Compound	Space group	System	Functional	Remark	Result	experiment
TaPtSi	P-62m	-	r²SCAN	-	ρ_calc 14.74 g cm⁻³; mean NN distance 2.473 Å; unit-cell edge length a 6.388 Å; length of lattice vector c 3.863 Å; average distance from the Ta site to its 15 nearest neighbors 2.976 Å	-
Al2NP	Pmn2_1, No. 31	-	r²SCAN	-	ρ_calc 2.811 g cm⁻³; mean NN distance 2.016 Å; unit-cell edge length a 3.424 Å; b 6.171 Å; length of lattice vector c 5.534 Å; average distance from the Al site to its first coordination shell 1.979 Å	-
LaAu4In3	P4/mmm, No. 123	-	r²SCAN	-	heat of formation -0.42 eV/atom	-
S	I4/mmm, No. 139	-	vdW-DF3-opt2	-	elastic stiffness constant C13 3.20 GPa; elastic stiffness constant C33 48.41 GPa; elastic stiffness constant C44 8.94 GPa; Hill-averaged Poisson ratio 0.303	S (amorphous, glassy): Poisson's ratio = 0.379 (273 K)
ordered SrPd2As1.5Sb0.5	P-4m2, No. 115	-	GGA-PBEsol	-	frequency of the lowest Γ-point optical mode (negative values denote imaginary frequencies) 29.13 cm^-1	-
CdZn2S2Se	R3m, No. 160	-	PET-OMAD-S (machine-learned potential)	-	G_VRH 25.15 GPa; Hill-averaged Young's modulus 66.76 GPa; elastic stiffness constant C11 96.21 GPa; elastic stiffness constant C12 48.10 GPa; elastic stiffness constant C13 41.39 GPa; elastic stiffness constant C33 128.3 GPa	-
Ir8Li3MgGe4	I4/mmm, No. 139	-	GGA-PBEsol	without LO-TO splitting	highest Γ-point phonon frequency 488 cm^-1	-
PdInF6	P-1	+1.2% uniaxial strain along [100]	PBEsol+DMFT	-	highest long-lived on-site d-electron moment in the paramagnetic (PM) phase 0.892 μ_B; largest instantaneous d-shell moment m_inst 1.151 μ_B	-
CsKO8BrCl	R3m	-	rMGGAC	-	median optical excitation energy 13.14 eV	-
Pd10InHgSe2	I4/mmm	+2% biaxial strain in the (001) plane, other dimensions held	GGA-PBEsol	-	density of states N(E) averaged over approximately EF ± 0.4 eV 0.392 states/eV per atom; strain energy per atom 12.79 meV/atom; average in-plane normal stress (+ tensile, − compressive) 6.115 GPa	-
Ru4CoPtAl6	P4/mmm	-	PET-OMat-S (machine-learned potential)	-	heat of formation -0.71 eV/atom	-
HfZrTaS6	P3m1, No. 156	-	r²SCAN+D3(BJ)	-	ρ_calc 5.558 g cm⁻³; mean NN distance 2.520 Å; unit-cell edge length a 3.552 Å; length of lattice vector c 17.59 Å; average distance from the S site to its 3 nearest neighbors 2.520 Å	-
CS2	Pbcn	at 2 GPa	LDA	-	calculated smallest direct gap 2.092 eV	-
PdAg2F5	C2/m, No. 12	-	vdW-DF3-opt2	doubtful: it includes the strain energy of another functional's geometry	heat of formation -1.20 eV/atom	-
Ag4WO5	I4/m, No. 87	-2% (001) biaxial strain	r²SCAN	-	strain energy per atom 5.349 meV/atom; average in-plane normal stress (+ tensile, − compressive) -2.856 GPa	-
InGaAs2	P3m1	+2.4% biaxial strain in the (10-10) plane, other dimensions held	GGA-PBEsol	-	strain energy per atom 12.21 meV/atom; average in-plane normal stress (+ tensile, − compressive) 3.143 GPa	-